Within ωB97M-V//ωB97X-D3(BJ), the gas-phase unimolecular decomposition of the SnH(CF₃) cation to Sn(CF₃) + H⁺ (remark: not checked against measurements) is found to have a dissociation energy at 0 K of 7.06 eV.
Within ωB97M-V//ωB97X-D3(BJ), the gas-phase dissociation ScCl2(NEtMe)⁻ → ScCl2⁻ + NEtMe (remark: not checked against measurements) is found to have a dissociation energy at 0 K of 3.37 eV.
the gas-phase dissociation BMe2(OAc)⁺ → BMe2 + OAc⁺ (rearranged) was studied in ωB97M-V//ωB97X-D3(BJ) (remark: not checked against measurements), where its dissociation energy at 0 K equals 4.00 eV.
the gas-phase unimolecular decomposition of the IrH₃ cation to IrH₂ + H⁺ was studied in ωB97M-V//ωB97X-D3(BJ) (remark: not checked against measurements), where its dissociation energy at 0 K equals 7.72 eV.
the gas-phase Cl-loss channel [Si₂HCl₅]⁺ → [SiHCl₂SiCl₂]⁺ + Cl (parent molecule: pentachlorodisilane) was studied in ωB97M-V//ωB97X-D3(BJ) (remark: not checked against measurements), where its dissociation energy at 0 K equals 2.32 eV.
Within ωB97M-V//ωB97X-D3(BJ), the gas-phase dissociation Nb(NtBu)F3⁺ → NbF3⁺ + NtBu (remark: not checked against measurements) is found to have a dissociation energy at 0 K of 4.45 eV.
Within ωB97M-V//ωB97X-D3(BJ), the gas-phase unimolecular decomposition of the GaH(PH₃) cation to Ga(PH₃) + H⁺ (remark: not checked against measurements) is found to have a dissociation energy at 0 K of 8.93 eV.
gas-phase fragmentation of the IrO₂H₂⁻ anion to IrO₂H⁻ and atomic hydrogen was studied in ωB97M-V//ωB97X-D3(BJ) (remark: not checked against measurements; a ground state's spin is unsure), where its dissociation energy at 0 K equals 1.74 eV.
the fragmentation of gas-phase FeF(CO)₂⁺ to CO⁺ and neutral FeF(CO) was studied in ωB97M-V//ωB97X-D3(BJ) (remark: not checked against measurements), where its dissociation energy at 0 K equals 7.49 eV.
the gas-phase dissociation Mo(CNMe)⁺ → Mo + CNMe⁺ (CNMe: methyl isocyanide) was studied in ωB97M-V//ωB97X-D3(BJ) (remark: not checked against measurements), where its dissociation energy at 0 K equals 6.80 eV.
Within ωB97M-V//ωB97X-D3(BJ), gas-phase elimination of an atomic iodine anion from HfCl₂I⁻ to leave HfCl₂ (remark: not checked against measurements) is found to have a dissociation energy at 0 K of 1.88 eV.
Within ωB97M-V//ωB97X-D3(BJ), the gas-phase dissociation guan⁻ → (CH3)2CHNC(N(CH3)2)NC(CH3)2⁻ + H (parent molecule: the neutral radical of the N,N'-diisopropyl-2-dimethylamidoguanidinato ligand) (remark: not checked against measurements) is found to have a dissociation energy at 0 K of 3.48 eV.
Within ωB97M-V//ωB97X-D3(BJ), the fragmentation of gas-phase Co(CO)(NO)(N₂)⁺ to CO⁺ and neutral Co(NO)(N₂) (remark: not checked against measurements; spin-contaminated) is found to have a dissociation energy at 0 K of 8.46 eV.
the gas-phase dissociation GaBr3(SMe2)⁺ → GaBr3 + Me2S⁺ was studied in ωB97M-V//ωB97X-D3(BJ) (remark: not checked against measurements), where its dissociation energy at 0 K equals 0.35 eV.
the gas-phase dissociation SiF2(SMe)⁻ → SiF(SMe) + F⁻ was studied in ωB97M-V//ωB97X-D3(BJ) (remark: not checked against measurements), where its dissociation energy at 0 K equals 3.47 eV.
Within ωB97M-V//ωB97X-D3(BJ), the gas-phase Cl-loss channel [NbF₂Cl₂]⁺ → [NbF₂Cl]⁺ + Cl (remark: not checked against measurements) is found to have a dissociation energy at 0 K of 4.29 eV.
Within ωB97M-V//ωB97X-D3(BJ), the gas-phase dissociation In(vinyl)3⁻ → In(vinyl)2 + C2H3⁻ (remark: not checked against measurements) is found to have a dissociation energy at 0 K of 2.94 eV.
the gas-phase dissociation BHMe2⁺ → BHMe⁺ + CH3 was studied in ωB97M-V//ωB97X-D3(BJ) (remark: not checked against measurements), where its dissociation energy at 0 K equals 1.19 eV.
Within ωB97M-V//ωB97X-D3(BJ), the gas-phase dissociation tBu-dad⁻ → (CH3)2CNCHCHNC(CH3)3 + CH3⁻ (parent molecule: 1,4-di-tert-butyl-1,4-diazabutadiene) (remark: not checked against measurements) is found to have a dissociation energy at 0 K of 2.98 eV.
the gas-phase dissociation SnH3(NHMe)⁺ → SnH2(NHMe) + H⁺ was studied in ωB97M-V//ωB97X-D3(BJ) (remark: not checked against measurements), where its dissociation energy at 0 K equals 8.54 eV.
Within ωB97M-V//ωB97X-D3(BJ), the gas-phase unimolecular decomposition of the ZrHF cation to ZrF + H⁺ (remark: not checked against measurements; a ground state's spin is unsure) is found to have a dissociation energy at 0 K of 9.46 eV.
Within ωB97M-V//ωB97X-D3(BJ), the gas-phase dissociation ZnH⁻ → Zn + H⁻ (remark: not checked against measurements) is found to have a dissociation energy at 0 K of 0.96 eV.
Within ωB97M-V//ωB97X-D3(BJ), the gas-phase dissociation MoH(CO)5⁺ → MoH(CO)4 + CO⁺ (remark: not checked against measurements) is found to have a dissociation energy at 0 K of 8.49 eV.
Within ωB97M-V//ωB97X-D3(BJ), the gas-phase dissociation AlMe2(CH2SiMe3)⁺ → AlMe(CH2SiMe3)⁺ (rearranged) + CH3 (remark: not checked against measurements) is found to have a dissociation energy at 0 K of 0.95 eV.